Calculated properties

manganese(II) telluride [P63/mmc] (at 1 GPa) was studied in PBEsol (remark: doubtful), where its density of states within about 0.2 eV of the Fermi level equals 0.409 states/eV per atom.
Within PBE, HfAuTeSe [R3m] (at 8 GPa) is found to have a density of states within about 0.2 eV of the Fermi level of 0.555 states/eV per atom and a mean Fermi velocity of 5.026 10⁵ m/s.